Simulation summary

r²SCAN run on MnFeCoPt in F-43m finished: strain at the best match to InP(001) that keeps its symmetry = 1.4 %, smallest cell that fits InP(001) within 2% = 17 Å², strain at the best simple match to InP(001) that keeps its symmetry = 1.4 %, strain at the best simple match to InP(001) = 1.4 %
r²SCAN run on MnFe4CoRh2 in P4/nmm finished: strain at the best match to InP(001) that keeps its symmetry = 0.7 %, smallest cell that fits InP(001) within 2% = 17 Å², strain at the best simple match to InP(001) that keeps its symmetry = 0.7 %, strain at the best simple match to InP(001) = 0.7 %